PET-OMat-S (machine-learned potential) predicts that MnFeCo₃Ni₃ in Amm2, #38 has a formation energy of 0.0 eV per atom.
r²SCAN predicts that Hg₂ZnSeTe₂ in P3m1, #156 has a formation energy of -0.3 eV per atom.
HSE06+D3(BJ) predicts that TiZr₃S₄Se₄ in P3m1, #156 (remark: doubtful: it includes the strain energy of another functional's geometry) has a formation energy of -1.6 eV per atom.
r²SCAN gives PbZnTe₂ in C2/m, #12 a formation energy of -0.4 eV per atom.
MACE-MPA-0 (machine-learned potential) gives La₆SbBi₅ in C2/m, #12 a formation energy of -1.1 eV per atom.
r²SCAN predicts that Sc₂In₂Al₃Sb₇ in Cm, #8 has a formation energy of -0.2 eV per atom.
GGA-PBEsol gives CoCuSb₃ in P6₃mc, #186 a formation energy of 0.0 eV per atom.
DFT-LDA gives Cd₃AlGa₂Bi₃Te₃ in Cm, #8 (Cm-ordered, unlike-pair fraction 56%) (remark: doubtful: it includes the strain energy of another functional's geometry) a formation energy of -0.2 eV per atom.
PET-OMat-S (machine-learned potential) predicts that La₂CoCuGe₂ in P6̄m2, #187 has a formation energy of -0.6 eV per atom.
MACE-MPA-0 (machine-learned potential) predicts that stannous sulfide in P6₃/mmc, #194 has a formation energy of -0.3 eV per atom. Experimentally, SnS (Pnma) has a formation enthalpy of -100 kJ/mol, or -0.5182 eV/atom (298 K).
optB88-vdW predicts that V₄Pt₅Pd in P4/mmm, #123 (remark: doubtful: it includes the strain energy of another functional's geometry) has a formation energy of -0.5 eV per atom.
vdW-DF2 gives Mn₃Co in I4/mmm, #139 (remark: doubtful: it includes the strain energy of another functional's geometry) a formation energy of 0.1 eV per atom.